Simulation summary

Q: What does RPBE give for interstitial Li paired with a substitutional Ga impurity in germanium (at the measured lattice, charge 0, C3v symmetry)?
A: The Li–Ga bond length at the defect (64-site supercell, single k-point) is 2.491 angstrom.

Q: What does PBEsol at r2SCAN's lattice give for interstitial Li paired with a substitutional Ga impurity in silicon (charge 0, C3v symmetry)?
A: The Li–Ga bond length at the defect (64-site supercell, single k-point) is 2.392 angstrom.